Within CCSD(T)//ωB97X-D3(BJ), the gas-phase dissociative ionization e⁻ + Ta(NtBu)F → Ta(NtBu) + F⁺ + 2 e⁻ (remark: not checked against measurements) is found to have a thermochemical threshold energy at 0 K of 23.42 eV.

Within r2SCAN+rVV10, a rearranged model of free-OH-bearing amorphous SiO₂ with HCl adsorbed at an areal density of 5.5 nm⁻² (1.45 nm² cell) (remark: a rebuilt layer, which a real surface needn't reach; one patch of a glass that a learned potential made) is found to have a number of broken back bonds in the cell of 8.

Within r2SCAN on r2SCAN+rVV10 geometries, a surface O atom (bonded to Ga, and to Mo of the adsorbate; 1.3 Å below the adsorbate-free surface's top heavy atom; one of 2 alike) beside the adsorbed product of the step O-H* + O-MoF5* → (O)2MoF4* + HF (earlier: MoF6 binds at O-H and loses F as HF) on InGaZnO₄ (amorphous, 6.9 surface OH per nm²) (coverage 0.86 per nm²) (remark: one small patch, and a learned potential made the glass; the surface is metastable, as it has a lower form; the product may have lower forms) is found to have a Bader charge of O (ground state) of -0.92 e.

The band of the C-H stretch of CH3 bonded to Al and Mo (the lower in wavenumber of 2 such; one mode per cell) at the reacting site after the step AlHMe2 → AlMe2* + H* on bare Mo(110) (1.1 nm² cell) was studied in r2SCAN+rVV10 (remark: the product may have lower forms), where its mean length of the stretching bonds equals 1.120 Å and its Cartesian force constant between the bond's two atoms (along the bond) equals 23.4 eV/Å².